formula	space group	system	theory	remark	surface energy [J/m2]	expt.
HfTiCu	P4/nmm	(100) surface, 7.6 Å film	GGA-PBEsol	-	2.27	-
Nb4RhPt3	P4/mmm, tetragonal	(110)-oriented surface, t_film = 5.9 Å	r2SCAN+SOC	doubtful: it includes the strain energy of another functional's geometry	2.50	-
TiV2Ru	F-43m, cubic	(110)-oriented surface, t_film = 4.2 Å	GGA-PBEsol	-	2.61	-
Ba2Au	I4/mcm	(100) surface, 11.8 Å film	r2SCAN+rVV10	-	0.37	-
Rb2PdF3Cl	Amm2, orthorhombic	(110)-oriented surface, t_film = 7.1 Å	vdW-DF3-opt1	doubtful: it includes the strain energy of another functional's geometry	0.30	-
HgInPSe	R3m, rhombohedral	(11-20)-oriented surface, t_film = 10.5 Å	WC	doubtful: it includes the strain energy of another functional's geometry	0.49	-
MgHg3S3Se	R3m, rhombohedral	(11-20)-oriented surface, t_film = 6.3 Å	PET-MAD-S 1.6 (machine-learned potential)	-	0.35	-
layered perovskite NaLaTiO4	-	(100)-oriented surface, t_film = 3.7 Å	MACE-MPA-0 (machine-learned potential)	-	0.64	-
InAlPAs	Cm	(010) surface, 8.2 Å film	HSE	-	0.70	-
hcp elemental tin	-	(0001)-oriented surface, t_film = 5.3 Å	HSE12	doubtful: it includes the strain energy of another functional's geometry	0.27	Sn (I41/amd): mean surface energy 0.68 J/m² (polycrystal)
BaTeI	Immm, orthorhombic	(010)-oriented surface, t_film = 16.2 Å	GGA-PBEsol	-	0.14	-
In5P2AsSb2	Imm2, orthorhombic	(100)-oriented surface, t_film = 6.5 Å	r2SCAN+SOC	doubtful: it includes the strain energy of another functional's geometry	0.57	-